DFT (r2SCAN) run on V4MoRu (P4/mmm) finished: ε1 at 633 nm = 3.5, imaginary permittivity ε″ at 633 nm = 34
r²SCAN+U run on CeCoO3 (Cmcm) finished: mean local plus induced spin moment per Co atom = 3 Bohr magnetons